Calculated properties

Calculations on K2AuCuS2 (C2/m) with r²SCAN yield a volume of 28.9 Å³/atom.

With rev-vdW-DF2, we obtain for WSTe (R3m) (at 0.5 GPa) a volume of 21.2 Å³/atom.

With SOGGA, we obtain for Au2Ga2Se3Te (C2) a volume of 24.5 Å³/atom.

With PET-OMat-S (machine-learned potential), we obtain for AgSn2As3 (Cc) a volume of 29.0 Å³/atom.

With optB86b-vdW, we obtain for Bi2Te2O7 (C2/m) (+2% uniaxial strain along [100]) a volume of 16.2 Å³/atom.

With PBEsol, we obtain for Mg2Hg2SSeTe2 (Cmm2) a volume of 29.5 Å³/atom.

With r²SCAN, we obtain for Cu2STe (P-4m2) a volume of 20.6 Å³/atom.

Calculations on Y2ScIn3Se6 (C2/m) with r2SCAN+SOC yield a volume of 27.5 Å³/atom.

Calculations on SnTaNbS4O2 (Cm) with PBEsol yield a volume of 19.3 Å³/atom.

With r2SCAN+D3(BJ), we obtain for Hf2TiSe3Te3 (P3m1) (at 1 GPa) a volume of 26.0 Å³/atom.

Calculations on inverse perovskite Sr3SnO (+1.6% uniaxial strain along [001]) with AM05 yield a volume of 27.1 Å³/atom.

Calculations on NaMgP (P4/nmm) with optB88-vdW yield a volume of 21.5 Å³/atom.

With MS0, we obtain for SrMg2Cu2 (Fmmm) a volume of 22.1 Å³/atom.

Calculations on Nb2IrPt5 (I4/mmm) (-3% uniaxial strain along [100]) with BEEF-vdW yield a volume of 15.8 Å³/atom.

Calculations on Ga5As4Sb (R3m) with HSE06 yield a volume of 24.1 Å³/atom.

With r2SCAN+SOC, we obtain for BaCaSi4 (I-4m2) a volume of 23.1 Å³/atom.